Crystal, Symmetry, Case, Method, Remark, Formation enthalpy [eV]
AsCeNi, P-6m2, "neutral vacant cerium site, 24-atom supercell, elemental reference states", PET-OMat-S (machine-learned potential), -, 3.37
Hf4N4Sc, I4/m, "neutral vacant nitrogen site, 36-atom supercell, elemental reference states", hybrid DFT (HSE06), doubtful: it includes the strain energy of another functional's geometry, 3.76
Ag4Au3Mg2, C2/m, "neutral magnesium interstitial, 36-atom supercell, elemental reference states", PET-OMat-S (machine-learned potential), doubtful: a label or description may not fit the structure that was computed, 1.42
As5BGa4, R3m, "neutral vacant gallium site (site 3 of 4), 70-atom supercell, elemental reference states", r2SCAN+D4, doubtful: it includes the strain energy of another functional's geometry, 3.41
BaCu, R-3m, "neutral vacant barium site, 28-atom host supercell, Ba-rich regime", DFT (r2SCAN), -, 1.88
Sc2Ta3C4, C2/m, "neutral Ta vacancy (5-fold site), 27-atom cell, from the pure elements", PET-MAD-S 1.6 (machine-learned potential), -, 5.56
C3GeHf4, P63/mmc, "neutral vacant carbon site (site 1 of 2), 48-atom supercell, elemental reference states", DFT (PBEsol), doubtful, 2.12
AgAuCa6, I4/mmm, "neutral vacant calcium site (13-fold site), 32-atom supercell, elemental reference states", DFT (r2SCAN), -, 1.41
AlFeLi2O4, Pmn21, "neutral vacant lithium site, 32-atom supercell, elemental reference states", DFT (r2SCAN), doubtful: it includes the strain energy of another functional's geometry, 5.05
SrGeN2, I-42d, "neutral Sr vacancy, 32-atom cell, from the pure elements", DFT (r2SCAN), -, 5.43
GeSn, P-4m2, "neutral copper interstitial defect, 32-atom host supercell, Ge-rich regime", DFT (r2SCAN), -, 1.34
Au3La2Zn6, P31m, "neutral vacant zinc site (8-fold site), 33-atom supercell, elemental reference states", DFT (r2SCAN), -, 0.88
C3NbTaTi2, R3m, "neutral vacant tantalum site, 28-atom supercell, elemental reference states", DFT (r2SCAN), -, 5.91
Ir4SrZn8, C2/m, "neutral vacant iridium site, 26-atom supercell, elemental reference states", PET-OMat-S (machine-learned potential), -, 1.37
AsNi2O6Sc, R3, "neutral vacant nickel site (site 2 of 2), 40-atom supercell, elemental reference states", GAM, doubtful: it includes the strain energy of another functional's geometry, 0.75
Cd3S4Sn, P4/mmm, "neutral vacant cadmium site (site 2 of 2), 32-atom supercell, elemental reference states", DFT (LDA), doubtful: it includes the strain energy of another functional's geometry, 1.66
CaPt3Si, I4mm, "neutral O interstitial, 25-atom cell, from the pure elements", DFT (r2SCAN), -, -1.07
AlN4Sc2Y, R-3m, "neutral aluminum-on-yttrium antisite, 32-atom supercell, elemental reference states", r2SCAN+rVV10, -, 1.93
AgAu6Mg, P-6m2, "neutral hydrogen interstitial defect, 24-atom supercell, elemental reference states", r2SCAN+SOC, doubtful: it includes the strain energy of another functional's geometry, 0.86
Hf3N8Y5, R-3m, "neutral vacant nitrogen site (next to 3 Hf and 3 Y), 32-atom supercell, elemental reference states", DFT (PBEsol), -, 4.32
BaMgAu, P-6m2, "neutral Au-on-Mg antisite, 24-atom cell, from the pure elements", hybrid DFT (HSE06), doubtful: it includes the strain energy of another functional's geometry, -0.83
As2NaO7Sc, C2, "neutral vacant arsenic site, 33-atom supercell, elemental reference states", DFT (r2SCAN), -, 9.25
AlCuGa4O8, F-43m, "neutral vacant gallium site, 28-atom supercell, elemental reference states", DFT (PBEsol), "doubtful: a missing or small moment may come from starting with too little spin, or none", 4.23
C4CrHf4Ti, C2/m, "neutral nitrogen interstitial defect, 30-atom supercell, elemental reference states", DFT (PBEsol), -, -3.57
AuSiY, Pnma, "neutral silicon-on-gold antisite, 24-atom supercell, elemental reference states", BEEF-vdW, doubtful: it includes the strain energy of another functional's geometry, 0.76
Cl6Na2SnSr, R3, "neutral vacant sodium site (site 1 of 2), 30-atom supercell, elemental reference states", hybrid DFT (HSE06), -, 3.64
LiO4RbW, I-4, "neutral vacant oxygen site, 28-atom supercell, elemental reference states", DFT (r2SCAN), -, 5.16
AgCrS4Ti, P2/m, "neutral vacant titanium site, 28-atom supercell, elemental reference states", PET-OMat-S (machine-learned potential), -, 5.18
Ni12Pt2Si7, P-6, "neutral vacant platinum site (site 2 of 2), 42-atom supercell, elemental reference states", MACE-MPA-0 (machine-learned potential), -, 1.16
Sc5Co2Au, Fmmm, "neutral Au-on-Sc antisite (site 3 of 3), 32-atom cell, from the pure elements", GAM, doubtful: it includes the strain energy of another functional's geometry, 0.07
AlBa2Te4, P21/m, "neutral vacant aluminum site, 28-atom supercell, elemental reference states", DFT (PBEsol), doubtful, 3.29
Nb2CrPt9, P4/mmm, "neutral Nb vacancy, 24-atom cell, from the pure elements", optPBE-vdW, doubtful: it includes the strain energy of another functional's geometry, 2.14